Calculated properties

formula & case & method & total IAO charge on the outer water molecules [e] \\
\hline
[Ge(C$_6$H$_6$O$_7$)(OH)$_2$(H$_2$O)$_2$](aq) & octahedral, singlet, ligand bound by 1 alcohol O and 1 carboxyl O, protonated at carboxyl O ×2; ligand, in any protonation state: citrate & ωB97M-V/SMD//B3LYP-D4 with 12 explicit outer waters & 0.22 \\